| crystal | case | theory | remark | result |
|---|---|---|---|---|
| α-cristobalite SiO2(101) surface with 4.9 single silanol groups per nm² | band of the bend of OH bonded to Si (the lower in wavenumber of 2 such; 2 modes per cell) at the reacting site before the step O-Ru(C5H5)* + HCOOH → O-Ru(O2CH)* + CpH (earlier: RuCp2 binds at O-H and loses Cp as CpH), 1.6 nm² per periodic cell | PBEsol | not checked against measurements; rough, from few k-points | infrared intensity per cell, sum of the two in-plane polarizations 260 km/mol |
| (2×1)-reconstructed Si(100) surface with each dimer atom capped by a single H | band of the symmetric B-Cl stretch of Cl bonded to B (mixed with the Si-B stretch of B bonded to two Cl and Si; motion of the slab's own bonds; the lower in wavenumber of 2 such; one mode per cell) at the reacting site after the step Si-H* + BCl3 → Si-BCl2* + HCl, 1.2 nm² per periodic cell | PBEsol | not checked against measurements; the product may have lower forms; less sure, as it couples to atoms that were held | I_IR per cell (E ⊥ surface) 2.5 km/mol |
| β-Si3N4(0001) covered with NH2 (6.0 nm⁻²) and NH (6.0 nm⁻²) | band of the N-H stretch of hydrogen-bonded NH2 bonded to Si (the higher in wavenumber of 2 such; one mode per cell) at the reacting site after the step N-HfCl(NH2)2* + NH3 → N-Hf(NH2)3* + HCl (earlier: HfCl4 binds at N-H and loses Cl as HCl, then NH3 replaces the grafted group's Cl with NH2, releasing HCl (twice)), 1.5 nm² per periodic cell | rev-vdW-DF2 | not checked against measurements; the product may have lower forms | I_IR per cell (E ⊥ surface) 25 km/mol |
| bare Mo(110) surface | band of the C-H stretch of CH3 bonded to Mo and Si (the highest in wavenumber of 3 such; 2 modes per cell) at the reacting site before the step F* + SiMe3* → SiMe3F (earlier: SiMe3F dissociates at its bond to F), 1.1 nm² per periodic cell | rev-vdW-DF2 | not checked against measurements | I_IR per cell (E ⊥ surface) 6.8 km/mol |
| hydroxylated α-Al2O3(0001) surface with 15.3 bridging OH groups per nm² | band of the C-C stretch of CH2 bonded to C and Ru (mixed with the C-C stretch of CH3 bonded to C; the lower in wavenumber of 2 such; one mode per cell) at the reacting site after the step Ru(dmbd)(CO)3 → Ru(dmbd)(CO)2* + CO (dmbd = 2,3-dimethylbutadiene), 1.4 nm² per periodic cell | PBEsol | not checked against measurements; the product may have lower forms | I_IR per cell (E ⊥ surface) 2.2 km/mol |
| bare a-InGaZnO4 (amorphous InGaZnO4) surface | band of the Al-O stretch of O bonded to Al and three Zn (mixed with the motion of the slab's own bonds; one mode per cell) at the reacting site before the step AlMe2* → AlMe* + Me* (earlier: AlMe3 monomer dissociates at its bond to Me), 1.2 nm² per periodic cell | rev-vdW-DF2 | not checked against measurements; one small patch, and a learned potential made the glass | I_IR per cell (E ⊥ surface) 1.7 km/mol |
| bare Ru(0001) surface | band of the antisymmetric Ti-Cl stretch of Cl bonded to Ru and Ti (one mode per cell) at the reacting site after the step TiCl3* → TiCl2* + Cl* (earlier: TiCl4 dissociates at its bond to Cl), 1.0 nm² per periodic cell | PBEsol | not checked against measurements; the product may have lower forms | I_IR per cell (E ⊥ surface) 0.0 km/mol |
| OH-covered monoclinic HfO2(-111) (2.3 terminal OH nm⁻², 2.3 bridging OH nm⁻²) | band of the Hf-N stretch of NH bonded to C and Hf (mixed with the skeletal bend at C bonded to two C and N; skeletal bend at Hf bonded to N and six O; the lower in wavenumber of 2 such; one mode per cell) at the reacting site after the step OH* + aniline → NHPh* + H2O, 1.3 nm² per periodic cell | r2SCAN+rVV10 | not checked against measurements; the product may have lower forms; less sure, as it couples to atoms that were held | I_IR per cell (E ⊥ surface) 7.9 km/mol |